native cobalt oxide, modelled as wurtzite CoO(0001) with 5.7 bridging OH/nm², reaction Ru(tmm)(CO)3 → C7H5O3Ru* + H* (by C-H scission, and then H2O leaves to the gas; Ru(tmm)(CO)3 = tricarbonyl(trimethylenemethane)ruthenium) at a full inhibitor layer of aniline (bound by aniline + OH* → C6H6N* + H2O; 3.6 per nm²), less one molecule per cell,, 10 Pa gas pressure, 1.40 nm² cell | transition-state theory on rev-vdW-DF2//r2SCAN+rVV10 (remark: not checked against measurements; other bonds change too; this method nearly closes the oxide's gap; with estimated vibrations) | Arrhenius activation energy of the gaseous product's desorption step, 250 °C: 0.46 eV | log10 of the rate coefficient for desorption of the gaseous product in s⁻¹ at 250 °C: 12.3
aminated m-HfO<sub>2</sub>(001) with 3.8 bridging NH<sub>2</sub>/nm² and 3.8 bridging OH/nm², tricarbonyl(trimethylenemethane)ruthenium adsorbed, in-plane cell area 1.06 nm² | r2SCAN+rVV10 (remark: not checked against measurements; a lower, reacted state exists; the slab has a lower form) | adsorption energy for molecular (undissociated) adsorption, negative if favourable: -0.68 eV
Si(100)-(2×1) with one Si–OH and one Si–H per dimer and all Si–OH sites along the same edge of the row, reaction O-H* + Ru(dmbd)(CO)3 → O-Ru(CO)3(dmbd·H)* (Ru(dmbd)(CO)3 = tricarbonyl(2,3-dimethylbutadiene)ruthenium), 10 Pa gas pressure, 1.18 nm² cell | transition-state theory on ωB97M-V//r2SCAN+rVV10 (remark: r2SCAN+rVV10 missed its lab check on sticking probabilities; the product can fall back, so it assumes a further step that takes 1 s; the saddle may be that of another motion) | log₁₀ of the net reaction rate per surface site (s⁻¹) at 150 °C, side reactions ignored: -12.0 | log₁₀ of the net reaction rate per surface site (s⁻¹) at 250 °C, side reactions ignored: -11.3 | log₁₀ of the net reaction rate per surface site (s⁻¹) at 350 °C, side reactions ignored: -11.9 | log₁₀ of the net reaction rate per surface site (s⁻¹) at 450 °C, side reactions ignored: -12.4
OH-terminated a-MoO<sub>3</sub> (4.1 OH/nm²) as a model for molybdenum native oxide, reaction O-H* + MoO2Cl2 → O-MoO2Cl* + HCl at a full inhibitor layer of bis(dimethylamino)dimethylsilane (bound by SiMe2(NMe2)2 + H* → SiC4H12N* + C2H7N; 2.0 per nm²), in-plane cell area 1.46 nm² | optB88-vdW//r2SCAN+rVV10 (remark: not checked against measurements; one patch of a glass that a learned potential made) | energy change of reaction from isolated reactants to adsorbed products: -0.42 eV | reaction energy from the separated reactants to the separated products: -0.06 eV
hydroxylated monoclinic ZrO2(-111), with 4.5 bridging OH per nm², reaction Mo(cht)(CO)3 → Mo(cht)(CO)2* + CO (Mo(cht)(CO)3 = tricarbonyl(cycloheptatriene)molybdenum), 1.33 nm² cell | ωB97M-V//r2SCAN+rVV10 (remark: r2SCAN+rVV10 missed its lab check on barriers; a lower, reacted state exists; includes a rearrangement of the surface; the saddle may be that of another motion) | activation energy E<sub>a</sub> referenced to the adsorbed state: 1.95 eV
clean (100)-oriented TiN surface, reaction RuCpEt(CO)2 → Ru(C5H5)Et(CO)* + CO* (RuCpEt(CO)2 = dicarbonyl(cyclopentadienyl)(ethyl)ruthenium) at a full inhibitor layer of butanethiol (bound by BuSH → C4H9S* + ½ H2; 5.6 per nm²), 10 Pa gas pressure, 1.78 nm² cell | transition-state theory on r2SCAN+rVV10 (remark: not checked against measurements; a structure isn't fully relaxed; from a constrained structure, not a true saddle; its electronic state is in doubt; other bonds change too; the final products' energy is unknown; the reference layer relaxed to a lower form; with estimated vibrations) | log₁₀ of the net reaction rate per surface site (s⁻¹) at 150 °C, side reactions ignored: -62.5 | log₁₀ of the net reaction rate per surface site (s⁻¹) at 250 °C, side reactions ignored: -51.0 | log₁₀ of the net reaction rate per surface site (s⁻¹) at 350 °C, side reactions ignored: -43.1
β-Si3N4(0001) with 6.0 OH and 6.0 NH per nm², carrying the product of O-H* + Mo(NMe2)4 → O-Mo(NMe2)3* + HNMe2, H2 adsorbed, in-plane cell area 1.50 nm² | ωB97M-V//r2SCAN+rVV10 (remark: not checked against measurements; a bond of the adsorbed molecule is much longer than in the gas; the precursor's own reaction is doubtful; the slab has a lower form) | adsorption energy for molecular (undissociated) adsorption, negative if favourable: 0.26 eV
bare c-TaN(100) (distorted), reaction MoOF4 → MoF4* + O*, in-plane cell area 1.54 nm² | optB88-vdW//r2SCAN+rVV10 (remark: not checked against measurements; a structure isn't fully relaxed; its electronic state is in doubt; other bonds change too; the ideal slab's distortion is peculiar to this cell) | energy change of reaction from isolated reactants to adsorbed products: -6.46 eV
amorphous InGaZnO<sub>4</sub> film surface with an areal OH density of 6.9/nm², reaction O-H* + MoF6 → O-MoF5* + HF (with that O pulled off the surface in the product's settled form), in-plane cell area 1.16 nm² | rev-vdW-DF2//r2SCAN+rVV10 (remark: not checked against measurements; one patch of a glass that a learned potential made; other bonds change too; the slab has a lower form) | energy change of reaction from isolated reactants to adsorbed products: -1.32 eV | reaction energy from the separated reactants to the separated products: -0.42 eV | product desorption energy: 0.90 eV
bare Cu(111) slab, reaction AlEt3 → C6H14Al* + H* (by C-H scission; AlEt3 = triethylaluminium) at a full inhibitor layer of butanethiol (bound by BuSH → C4H9S* + ½ H2; 6.1 per nm²), 10 Pa gas pressure, 1.48 nm² cell | transition-state theory on r2SCAN+rVV10 (remark: not checked against measurements; a surface atom is drawn up, over an unknown barrier; from a constrained structure, not a true saddle; the final products' energy is unknown; with estimated vibrations) | log₁₀ of the net reaction rate per surface site (s⁻¹) at 150 °C, side reactions ignored: -30.9 | log₁₀ of the net reaction rate per surface site (s⁻¹) at 250 °C, side reactions ignored: -25.2 | log₁₀ of the net reaction rate per surface site (s⁻¹) at 350 °C, side reactions ignored: -21.2
bare Ru(0001) slab, reaction MoOCl4 → MoCl4* + O*, in-plane cell area 1.01 nm² | r2SCAN+rVV10 | atoms-in-molecules (AIM) charge of the reacting Ru atom at the transition state: 0.10 e | atoms-in-molecules (AIM) charge of the reacting Mo atom at the transition state: 1.52 e | atoms-in-molecules (AIM) charge of the reacting O atom at the transition state: -0.93 e
bare Mo(110) slab, reaction [C6H5N]H* + Al(iBu)3 → [C6H5N]Al(iBu)2* + isobutane (Al(iBu)3 = triisobutylaluminium) at a full inhibitor layer of aniline (bound by aniline → C6H6N* + ½ H2; 2.6 per nm²), 10 Pa gas pressure, 1.54 nm² cell | transition-state theory on r2SCAN+rVV10 (remark: not checked against measurements; with estimated vibrations) | log₁₀ of the net reaction rate per surface site (s⁻¹) at 150 °C, side reactions ignored: -2.0 | log₁₀ of the net reaction rate per surface site (s⁻¹) at 250 °C, side reactions ignored: -2.3 | log₁₀ of the net reaction rate per surface site (s⁻¹) at 350 °C, side reactions ignored: -2.5
hydroxylated wz-ZnO(0001) slab with a bridging OH surface density of 5.6 nm⁻², MoCl5 adsorbed, in-plane cell area 1.08 nm² | HSE06-D3(BJ)//r2SCAN+rVV10 (remark: not checked against measurements; includes a rearrangement of the surface; the polar slab has an unscreened field) | adsorption energy for molecular (undissociated) adsorption, negative if favourable: -5.26 eV
(2×1)-reconstructed Si<sub>0.5</sub>Ge<sub>0.5</sub>(100) with each dimer atom capped by one H, reaction Ge-H* + Ru(EtCp)2 → Ge-Ru(EtCp)* + EtCpH (Ru(EtCp)2 = bis(ethylcyclopentadienyl)ruthenium), 10 Pa gas pressure, 1.22 nm² cell | transition-state theory on rev-vdW-DF2//r2SCAN+rVV10 (remark: this method missed its lab check on sticking probabilities; one random arrangement of the alloy) | activation energy of the reaction from the adsorbed state, from the local Arrhenius slope at 250 °C: 1.74 eV | log k (base 10, k in s⁻¹) for the surface reaction from the adsorbed state at 250 °C: -4.1 | log10 of the rate constant of the reverse reaction in s⁻¹ at 250 °C: 7.3 | base-10 logarithm of the reactive sticking coefficient, 250 °C: -16.4
clean a-Al<sub>2</sub>O<sub>3</sub> surface, bis(ethylcyclopentadienyl)ruthenium adsorbed on a full inhibitor layer of aniline (bound by aniline → C6H6N* + H*; 2.7 per nm²), in-plane cell area 1.11 nm² | HSE06-D3(BJ)//r2SCAN+rVV10 (remark: not checked against measurements; one patch of a glass that a learned potential made) | adsorption energy for molecular (undissociated) adsorption, negative if favourable: -1.45 eV
bare Co(0001) slab, H2O adsorbed on a full inhibitor layer of acetylacetone (enol) (bound by Hacac → C5H7O2* + ½ H2; 2.7 per nm²), 10 Pa gas pressure, 1.47 nm² cell | transition-state theory on r2SCAN+rVV10 (remark: this method missed its lab check on layers' densities and losses) | log10 of the equilibrium site occupancy (fraction of sites) by the intact molecule at 250 °C, neglecting reactions: -6.8
bare C54-TiSi2(001), H2O adsorbed on a full inhibitor layer of acetic acid (bound by AcOH → C2H3O2* + H*; 3.2 per nm²), 1.57 nm² cell | transition-state theory on r2SCAN+rVV10 (remark: this method missed its lab check on layers' densities and losses; includes a rearrangement of the surface; the slab has a lower form) | Arrhenius activation energy of molecular desorption at 250 °C: 0.75 eV | log10 of the pre-exponential for desorption of the adsorbed molecule without reaction, in s⁻¹, at 250 °C: 16.4 | log10(k<sub>des</sub>/s⁻¹) for molecular desorption at 150 °C: 7.4 | log10(k<sub>des</sub>/s⁻¹) for molecular desorption at 250 °C: 9.1 | log10(k<sub>des</sub>/s⁻¹) for molecular desorption at 350 °C: 10.3 | log10(k<sub>des</sub>/s⁻¹) for molecular desorption at 450 °C: 11.1
amorphous SiO<sub>2</sub> film surface with an areal OH density of 4.1/nm², trihydrido(trimethylamine)aluminium adsorbed on a full inhibitor layer of (dimethylamino)trimethylsilane (bound by SiMe3(NMe2) + H* → SiC3H9* + C2H7N; 2.8 per nm²), less one molecule per cell,, in-plane cell area 1.45 nm² | HSE06-D3(BJ)//r2SCAN+rVV10 (remark: not checked against measurements; one patch of a glass that a learned potential made; the slab has a lower form) | adsorption energy for molecular (undissociated) adsorption, negative if favourable: -0.68 eV
a-WO<sub>3</sub> surface (4.1 OH nm⁻²) representing the native oxide of tungsten, reaction MoCl5 → MoCl4* + Cl* at a full inhibitor layer of trimethoxy(propyl)silane (bound by Si(nPr)(OMe)3 + H* → SiC5H13O2* + CH4O; 2.0 per nm²), in-plane cell area 1.46 nm² | r2SCAN+rVV10 (remark: not checked against measurements; one patch of a glass that a learned potential made) | energy change of reaction from isolated reactants to adsorbed products: -0.48 eV
bare W(110) slab, reaction AlEt3 → AlEt2* + Et* (AlEt3 = triethylaluminium) at a full inhibitor layer of butanethiol (bound by BuSH → C4H9S* + ½ H2; 6.1 per nm²), 10 Pa gas pressure, 1.48 nm² cell | transition-state theory on optB88-vdW//r2SCAN+rVV10 (remark: not checked against measurements; from a constrained structure, not a true saddle; with estimated vibrations) | log k (base 10, k in s⁻¹) for the surface reaction from the adsorbed state at 250 °C: -41.0
2×1-reconstructed Ge(100) with both atoms of each dimer terminated by one H apiece, reaction Si2H6 → SiH3* + SiH3*, in-plane cell area 1.28 nm² | rev-vdW-DF2//r2SCAN+rVV10 (remark: r2SCAN+rVV10 missed its lab check on barriers; a lower path may exist) | activation energy E<sub>a</sub> referenced to the adsorbed state: 2.29 eV | ΔE‡ relative to the separated reactants: 1.95 eV
disordered RuO<sub>2</sub> on Ru(0001) with an OH density of 3.8 nm⁻² (ruthenium native-oxide model), MoO2Br2 adsorbed, in-plane cell area 1.57 nm² | r2SCAN+rVV10 (remark: includes a change of the surface's moments; one patch of a glass that a learned potential made; the adsorbed molecule has a nearly broken bond) | dipole moment change per cell upon adsorption (positive end outward = positive): -0.25 e Å | Δφ on adsorption: 0.30 eV | ΔE<sub>ZPE</sub> of adsorption: 0.04 eV | harmonic ΔS of adsorption at 250 °C and 1 bar: -207 J/(mol K)